Computed values

crystal; symmetry; case; method; result
GaBP2; P3m1; (11-20) surface, 5.2 Å film; GGA-PBEsol; E_vac − E_CBM 5.3 eV
TaRuN; P4/nmm; -; PET-OMat-S (machine-learned potential); formation energy per atom -0.6 eV per atom
Ir2NiSi6; I4/mmm; (100) slab, 3.9 Å film; r²SCAN; calculated band gap 0.0 eV
PbSiGe2; R3m; neutral hydrogen interstitial (H_i), 28-atom cell; DFT-LDA; D(E) averaged from about 0.4 eV below to about 0.4 eV above EF 0.217 states/eV per atom